Computed values

Compound & Symmetry & System & Functional & Cell volume per atom [Å³/atom] \\
\hline
TiTaO$_{4}$ & Cmmm, #65 & at a pressure of 15 GPa & DFT-PBEsol & 10 \\
Ca$_{3}$Au$_{8}$ & Im$\bar{3}$m, #229 & at a pressure of 3 GPa & DFT-r2SCAN & 21 \\
Ga$_{2}$Al$_{4}$As$_{3}$Sb$_{3}$ & Cm, #8 & +0.75% biaxial strain parallel to (100) & PET-OMAD-S (machine-learned potential) & 26 \\
NiCu & C2/m & - & EAM (force field) & 11 \\
In$_{6}$AlP$_{4}$As$_{3}$ & R3m, #160 & - & WC & 26 \\
Y$_{2}$In$_{3}$GaAs$_{6}$ & Pmm2, #25 & at a pressure of 4 GPa & DFT (LDA) & 21 \\
HfTi$_{3}$O$_{8}$ & Pmmm, #47 & - & DFT-PBEsol & 11 \\
V$_{2}$Al$_{5}$ & P4/mbm, #127 & - & MACE-MPA-0 (machine-learned potential) & 16 \\